First-principles data

- FeRh3Ga4 (P4/mmm, #123): r2SCAN electrons per atom (filled shells, Fe 3d) 6.8, band centre from the Fermi level (filled shells, Fe 3d) -2.51 eV, electrons per atom (filled shells, Rh 4d) 8.4, band centre from the Fermi level (filled shells, Rh 4d) -3.09 eV, electrons per atom (filled shells, Ga 4s) 1.0, band centre from the Fermi level (filled shells, Ga 4s) -8.04 eV
- Sr3SnN (Pm-3m, #221): r2SCAN+rVV10 electrons per atom (filled shells, Sn 5s) 1.7, band centre from the Fermi level (filled shells, Sn 5s) -6.19 eV, electrons per atom (filled shells, Sn 5p) 4.0, band centre from the Fermi level (filled shells, Sn 5p) -0.62 eV, electrons per atom (filled shells, N 2p) 4.8, band centre from the Fermi level (filled shells, N 2p) -0.88 eV
- Ag6SiO4(SeO4) (I41/amd, #141): r2SCAN electrons per atom (filled shells, Ag 4d) 9.8, band centre from the Fermi level (filled shells, Ag 4d) -3.04 eV, electrons per atom (filled shells, Si 3p) 0.9, band centre from the Fermi level (filled shells, Si 3p) -5.68 eV, electrons per atom (filled shells, Se 4p) 1.4, band centre from the Fermi level (filled shells, Se 4p) -7.57 eV
- Zn2GaAl3 (P63/mmc, #194): r2SCAN electrons per atom (filled shells, Zn 3d) 9.9, band centre from the Fermi level (filled shells, Zn 3d) -7.97 eV, electrons per atom (filled shells, Ga 4s) 1.2, band centre from the Fermi level (filled shells, Ga 4s) -5.58 eV, electrons per atom (filled shells, Ga 4p) 2.0, band centre from the Fermi level (filled shells, Ga 4p) -4.72 eV
- NbWMn4 (F-43m, #216): r2SCAN electrons per atom (filled shells, Nb 4d) 4.5, band centre from the Fermi level (filled shells, Nb 4d) -2.16 eV, electrons per atom (filled shells, W 5d) 5.1, band centre from the Fermi level (filled shells, W 5d) -2.05 eV, electrons per atom (filled shells, Mn 3d) 5.7, band centre from the Fermi level (filled shells, Mn 3d) -2.88 eV
- IOF3 (P212121, #19): r2SCAN+rVV10 electrons per atom (filled shells, I 5p) 1.9, band centre from the valence band top (filled shells, I 5p) -5.50 eV, electrons per atom (filled shells, O 2p) 4.8, band centre from the valence band top (filled shells, O 2p) -2.04 eV, electrons per atom (filled shells, F 2p) 5.5, band centre from the valence band top (filled shells, F 2p) -3.07 eV
- AgZn2Al (Pmmm, #47): r2SCAN electrons per atom (filled shells, Ag 4d) 9.8, band centre from the Fermi level (filled shells, Ag 4d) -5.87 eV, electrons per atom (filled shells, Zn 3d) 10, band centre from the Fermi level (filled shells, Zn 3d) -8.07 eV, electrons per atom (filled shells, Al 3p) 3.0, band centre from the Fermi level (filled shells, Al 3p) -4.29 eV
- Ag2CrO2 (P-3m1, #164): r2SCAN+U electrons per atom (filled shells, Ag 4d) 9.8, band centre from the Fermi level (filled shells, Ag 4d) -4.01 eV, electrons per atom (filled shells, Cr 3d) 4.1, band centre from the Fermi level (filled shells, Cr 3d) -2.50 eV, electrons per atom (filled shells, O 2p) 5.0, band centre from the Fermi level (filled shells, O 2p) -3.91 eV
- C10H2F4O2S (P-1, #2): r2SCAN+rVV10 electrons per atom (filled shells, C 2p) 2.3, band centre from the valence band top (filled shells, C 2p) -5.77 eV, electrons per atom (filled shells, H 1s) 0.6, band centre from the valence band top (filled shells, H 1s) -6.99 eV, electrons per atom (filled shells, O 2p) 4.1, band centre from the valence band top (filled shells, O 2p) -6.05 eV
- NdIr3B2 (P6/mmm, #191): r2SCAN electrons per atom (filled shells, Nd 5d) 2.2, band centre from the Fermi level (filled shells, Nd 5d) -3.40 eV, electrons per atom (filled shells, Ir 5d) 7.8, band centre from the Fermi level (filled shells, Ir 5d) -3.67 eV, electrons per atom (filled shells, B 2p) 2.5, band centre from the Fermi level (filled shells, B 2p) -4.96 eV
- C10H14O2 (P21/c, #14): r2SCAN+rVV10 electrons per atom (filled shells, C 2p) 2.9, band centre from the valence band top (filled shells, C 2p) -5.42 eV, electrons per atom (filled shells, H 1s) 0.7, band centre from the valence band top (filled shells, H 1s) -5.64 eV, electrons per atom (filled shells, O 2p) 4.2, band centre from the valence band top (filled shells, O 2p) -4.98 eV
- Bi2ZrF11 (Ibam, #72): r2SCAN electrons per atom (filled shells, F 2p) 5.6, band centre from the Fermi level (filled shells, F 2p) -2.95 eV
- Ti6P2O (C2/m): r2SCAN electrons per atom (filled shells, Ti 3d) 3.0, band centre from the Fermi level (filled shells, Ti 3d) -1.78 eV, electrons per atom (filled shells, P 3p) 3.8, band centre from the Fermi level (filled shells, P 3p) -4.48 eV, electrons per atom (filled shells, O 2p) 4.9, band centre from the Fermi level (filled shells, O 2p) -7.49 eV
- K4Ac3NpTe8 (R-3m): r2SCAN+rVV10 electrons per atom (filled shells, Np 5f) 4.2, band centre from the valence band top (filled shells, Np 5f) -0.53 eV, electrons per atom (filled shells, Te 5s) 1.7, band centre from the valence band top (filled shells, Te 5s) -10.11 eV, electrons per atom (filled shells, Te 5p) 4.7, band centre from the valence band top (filled shells, Te 5p) -1.73 eV
- La2MgNiO6 (C2/m, #12): r2SCAN+U electrons per atom (filled shells, La 5d) 1.1, band centre from the valence band top (filled shells, La 5d) -2.31 eV, electrons per atom (filled shells, La 4f) 0.2, band centre from the valence band top (filled shells, La 4f) -1.44 eV, electrons per atom (filled shells, Ni 3d) 7.9, band centre from the valence band top (filled shells, Ni 3d) -3.70 eV
- SrNi2RuGa4 (R-3m, #166): r2SCAN electrons per atom (filled shells, Ga 4p) 2.3, band centre from the Fermi level (filled shells, Ga 4p) -3.35 eV
- calcite-type SrCO3: r2SCAN electrons per atom (filled shells, C 2p) 1.4, band centre from the valence band top (filled shells, C 2p) -5.79 eV, electrons per atom (filled shells, O 2p) 4.9, band centre from the valence band top (filled shells, O 2p) -2.94 eV
- LaAg8In3 (P3m1, #156): r2SCAN electrons per atom (filled shells, In 5s) 1.4, band centre from the Fermi level (filled shells, In 5s) -5.07 eV, electrons per atom (filled shells, In 5p) 2.3, band centre from the Fermi level (filled shells, In 5p) -2.83 eV
- Cu2C4N2H3SCl (P-1, #2): r2SCAN+rVV10 electrons per atom (filled shells, H 1s) 0.6, band centre from the valence band top (filled shells, H 1s) -7.43 eV, electrons per atom (filled shells, S 3p) 4.4, band centre from the valence band top (filled shells, S 3p) -4.89 eV, electrons per atom (filled shells, Cl 3p) 5.7, band centre from the valence band top (filled shells, Cl 3p) -3.14 eV
- Rh6Ir2Pt (C2/m, #12): r2SCAN electrons per atom (filled shells, Rh 4d) 8.2, band centre from the Fermi level (filled shells, Rh 4d) -3.16 eV, electrons per atom (filled shells, Ir 5d) 7.8, band centre from the Fermi level (filled shells, Ir 5d) -3.83 eV, electrons per atom (filled shells, Pt 5d) 8.8, band centre from the Fermi level (filled shells, Pt 5d) -3.97 eV
- C15H19CuN3O2 (P-1, #2): r2SCAN+rVV10 electrons per atom (filled shells, C 2p) 2.8, band centre from the valence band top (filled shells, C 2p) -6.18 eV, electrons per atom (filled shells, O 2p) 4.6, band centre from the valence band top (filled shells, O 2p) -4.40 eV
- GdSiO (R-3m, #166): r2SCAN electrons per atom (filled shells, O 2p) 4.8, band centre from the valence band top (filled shells, O 2p) -4.94 eV
- KLi3Ca4Cl12 (Im-3, #204): r2SCAN+rVV10 electrons per atom (filled shells, K 3p) 6.0, band centre from the valence band top (filled shells, K 3p) -11.62 eV, electrons per atom (filled shells, Cl 3p) 5.8, band centre from the valence band top (filled shells, Cl 3p) -1.17 eV
- Cs2Rb3NpO6 (C2/m): r2SCAN electrons per atom (filled shells, Np 5f) 3.5, band centre from the valence band top (filled shells, Np 5f) -1.61 eV, electrons per atom (filled shells, O 2p) 4.8, band centre from the valence band top (filled shells, O 2p) -1.44 eV